oxygen interstitial defect in amorphous In-Ga-Zn oxide of metal composition In:Ga:Zn = 1:3:2 (mean value over the sites) was studied in HSE06 (remark: a learned potential made the glass; not checked against measurements; it may sooner change its charge at most sites; a lower hop is often missed), where its lowest single-hop barrier (charge 0, the O-O bond passes to another pair of O) equals 1.45 eV.
Within TASK, an O vacancy with added N near the interface of orthorhombic Hf0.5Zr0.5O2(100) on amorphous Al2O3 (at a depth of 0.7 Å in amorphous Al2O3 from interface 1) (remark: one site in one model; the defect moves or rebonds away from this site; includes a wider rearrangement of the stack; the same calculation in HSE06 missed its lab check) is found to have a transition level above valence band of orthorhombic Hf0.5Zr0.5O2 (+2/+1) of 1.16 eV and a transition level above valence band of orthorhombic Hf0.5Zr0.5O2 (+1/-1) of 1.88 eV.